DFT results

With DFT (r2SCAN), we obtain for NH4Zn4(NH3)(PO4)3 (space group P-1) an energy above the convex hull of 0.0 meV/atom, a cohesive energy per atom of 4.34 eV/atom and a ρ of 3.11 g/cm3.

Calculations on Na<sub>3</sub>MnIn<sub>3</sub>Br<sub>8</sub> (space group R-3m) with r2SCAN+U+rVV10 yield a Weiss temperature θ<sub>W</sub> of -2.8 K.

Calculations on La3CuGa2 (space group Pnma) with DFT (r2SCAN) yield a La 5d orbital occupancy per atom of 2.1, a centre of gravity of the occupied La 5d states with respect to the Fermi energy of -1.56 eV, a La 4f orbital occupancy per atom of 0.1, a centre of gravity of the occupied La 4f states with respect to the Fermi energy of -1.05 eV, a Cu 3d orbital occupancy per atom of 9.6 and a centre of gravity of the occupied Cu 3d states with respect to the Fermi energy of -3.27 eV.

With DFT (r2SCAN), we obtain for Ca<sub>3</sub>HfSi<sub>2</sub>O<sub>9</sub> (space group P2<sub>1</sub>/c) an E<sub>coh</sub> with spin-orbit coupling of 6.56 eV/atom.

With DFT (r2SCAN), we obtain for YRu<sub>2</sub>P<sub>2</sub> (space group I4/mmm) an optical reflectivity R at 450 nm of 40 %, an optical reflectivity R at 550 nm of 45 %, an optical reflectivity R at 633 nm of 47 % and an optical reflectivity R at 650 nm of 47 %.

Calculations on Ta<sub>3</sub>Mo<sub>5</sub> (space group P2/m) with DFT (r2SCAN) yield a Re(ε) at 633 nm of -1.7 and an imaginary part of the relative permittivity at 633 nm of 26.

With DFT (r2SCAN), we obtain for Sr<sub>2</sub>CaGa<sub>2</sub>Ge<sub>2</sub> (space group Immm) a bulk modulus of 46 GPa.

With DFT (r2SCAN), we obtain for LaIrGaN (space group P4/nmm) a wavelength at the reflectance minimum of 660 nm and a R at the reflectance dip of 20 %.

Calculations on WAs<sub>2</sub>O<sub>8</sub> (space group C2/m) with r2SCAN+rVV10 shifted to the HSE06 gap yield a refractive index (589 nm, 4° from c) of 1.90, a refractive index for 589 nm light polarised parallel to the b-axis of 1.96 and a refractive index at 589 nm for light polarized almost perpendicular to the bc plane of 2.04.

Calculations on ZrMnFe (space group Imma) with DFT (r2SCAN) yield an optical reflectivity R at 450 nm of 56 %, an optical reflectivity R at 550 nm of 60 %, an optical reflectivity R at 633 nm of 58 % and an optical reflectivity R at 650 nm of 58 %.

Calculations on RbSb<sub>4</sub>F<sub>13</sub> (space group I4/m) with r2SCAN + SOC yield a magnitude of the valence-band spin splitting of 0.00 meV, a linear-in-k valence-band spin-splitting parameter of 0.00 eV Å, a conduction-band spin splitting of 0.00 meV and a linear spin-splitting coefficient of the conduction band of 0.00 eV Å.

With DFT (r2SCAN), we obtain for BaSrF<sub>4</sub> (space group P4/mmm) a d<sub>NN</sub>(Sr–F) of 2.54 Å and a d<sub>NN</sub>(Ba–F) of 2.65 Å.

With r2SCAN+rVV10, we obtain for La<sub>6</sub>SbAs<sub>5</sub> (space group C2/m) a N(E<sub>F</sub>) with SOC of 0.04 per eV per atom.

With DFT (r2SCAN), we obtain for Ti<sub>2</sub>Cu (space group I4/mmm) a modulus of rigidity of 60.5 GPa, a Young's modulus of 158 GPa, a Poisson ratio of 0.30, a ρ of 5.80 g/cm3, a hydrostatic bulk modulus of 134 GPa and an A^U of 0.96.

Calculations on La<sub>10</sub>Bi<sub>8</sub>O<sub>27</sub> (space group P1) with DFT (r2SCAN) yield a C<sub>11</sub> of 139 GPa, a C<sub>12</sub> of 48.4 GPa, a C<sub>13</sub> of 46.7 GPa, a C<sub>22</sub> of 79.5 GPa, a C<sub>23</sub> of 40.9 GPa and a C<sub>33</sub> of 92.5 GPa.

Calculations on Zr<sub>4</sub>PTe<sub>4</sub> (space group C2/m) with r2SCAN+rVV10 yield an optical reflectivity R at 450 nm of 41 %, an optical reflectivity R at 550 nm of 47 %, an optical reflectivity R at 633 nm of 49 % and an optical reflectivity R at 650 nm of 49 %.

Calculations on Pd<sub>2</sub>TaGa (space group P4/mmm) with DFT (r2SCAN) yield a ρλ along the worst axis of 11.3 ×10⁻¹⁶ Ω m².

With DFT (r2SCAN), we obtain for Zr<sub>3</sub>RhIrIn<sub>3</sub> (space group P-6) (remark: metallic, and in good metals electrons carry most of the heat) an electronic part of the thermal conductivity at 300 K derived from the electrical resistivity via the W–F law of 25 W m⁻¹ K⁻¹, a B/G of 2.15, a longitudinal acoustic velocity of 4.74 km s⁻¹, a transverse sound velocity of 2.54 km s⁻¹, an average sound velocity of 2.84 km s⁻¹, a Debye characteristic temperature of 310 K and a minimum lattice thermal conductivity of 0.74 W m⁻¹ K⁻¹.

Calculations on C<sub>8</sub>H<sub>7</sub>Br<sub>3</sub>N<sub>2</sub>O<sub>3</sub> (space group P-1) with r2SCAN+rVV10 yield a hole effective mass at 19° from the b axis of 3.4 m_0, a m<sub>h</sub> at 19° to the (100) plane normal of 5.0 m_0 and a hole mass parallel to the c-axis of 26 m_0.

With DFT (r2SCAN), we obtain for Sr3Pd2P4 (space group C2/m) a ρλ along the worst axis of 75.9 ×10⁻¹⁶ Ω m².

With DFT (r2SCAN), we obtain for Sr<sub>3</sub>Pt<sub>2</sub>Sn<sub>4</sub> (space group C2/m) an average Bader volume of Sr of 19.1 Å^3, an average Bader volume of Pt of 32.3 Å^3 and an average Bader volume of Sn of 30.2 Å^3.

Calculations on Fe3CoRh2 (space group Cmmm) with DFT (r2SCAN) yield a d<sub>NN</sub>(Fe–Co) of 2.48 Å and a d<sub>NN</sub>(Fe–Rh) of 2.53 Å.

With DFT (r2SCAN), we obtain for La<sub>9</sub>Mg<sub>5</sub>Ni<sub>4</sub> (space group P4/mmm) an unscreened Drude plasma frequency ħω_p of 2.18 eV, a minimum unscreened plasma energy over polarizations of 1.82 eV, a lowest-energy plasmon of 10.95 eV, a plasmonic quality factor −ε<sub>1</sub>/ε<sub>2</sub> at 633 nm of 0.32, a solar-weighted absorptance of an optically thick sample of 38 % and a fraction of daylight transmitted by a 10-nm-thick film of 28 %.

With r2SCAN+rVV10, we obtain for BaSr2GeO (space group P4/mmm) a Sr NQCC (absolute value) of 66.9 MHz, a highest ν<sub>NQR</sub>(Sr) of 11.2 MHz, a Ge-site V<sub>zz</sub> of 4.55 ×10²¹ V/m², an electric field gradient asymmetry η at the germanium nucleus of 0.00, a Ge NQCC (absolute value) of 21.6 MHz and a highest ν<sub>NQR</sub>(Ge) of 3.59 MHz.